BiO2 (bismuth dioxide) (Pnna, #52), As replacing Bi (As_Bi) (site 1 of 2), 1 in 16; HSE06 (remark: doubtful: it includes the strain energy of another functional's geometry); substitution energy 0.59 eV
BaBr2F8 (barium tetrafluorobromate) (I-4, #82), O replacing F (O_F) (site 2 of 4), 1 in 32; r2SCAN; substitution energy 2.34 eV
Cr3Ge (Pm-3n, #223), Ni replacing Ge (Ni_Ge), 1 in 8; PBEsol; substitution energy 0.76 eV
La2AuAl7 (P4mm, #99), Pb replacing Al (Pb_Al) (site 2 of 5), 1 in 28; optB88-vdW (remark: doubtful: it includes the strain energy of another functional's geometry); substitution energy 1.15 eV
YSc2InN (P2/m, #10), Ti replacing Sc (Ti_Sc), 1 in 12; SOGGA (remark: doubtful: it includes the strain energy of another functional's geometry); substitution energy 0.77 eV
BaPdAg2In4 (R-3m), Fe substituting for Pd, 1 in 4; r2SCAN+rVV10; substitution energy 1.78 eV
LaSc2Ga2 (I4/mmm, #139), Ta replacing Sc (Ta_Sc), 1 in 10; PBEsol; substitution energy 0.99 eV
Ni5Al (Cmmm), Zn substituting for Al, 1 in 6; r2SCAN (remark: doubtful: it includes the strain energy of another functional's geometry); substitution energy 1.25 eV
YAlGe (I4/mmm, #139), Cd replacing Al (Cd_Al), 1 in 10; PET-MAD-S 1.6 (machine-learned potential); substitution energy 0.37 eV
Mn2IrN (P-6m2, #187), Fe replacing Mn (Fe_Mn), 1 in 18; PBEsol; substitution energy 0.53 eV
Zr5NbC6 (C2/m, #12), Si replacing C (Si_C) (site 2 of 2), 1 in 18; N12; substitution energy 1.98 eV
Nb2In (I4/mmm, #139), vanadium replacing Nb, 1 in 18; TM (remark: doubtful: it includes the strain energy of another functional's geometry); substitution energy 0.26 eV
HgZn3O4 (Pmn21, #31), Au replacing Hg (Au_Hg), 1 in 4; r2SCAN; substitution energy 1.97 eV
Ag2MnSnS4 (I-42m, #121), Co replacing Ag (Co_Ag), 1 in 8; PBEsol; substitution energy 0.57 eV
V3Mn4Si (R-3m), Pb substituting for Si, 1 in 4; PBEsol; substitution energy 4.20 eV
Fe2CoAl4 (I4/mmm, #139), Ni replacing Al (Ni_Al), 1 in 16; PBEsol; substitution energy 1.47 eV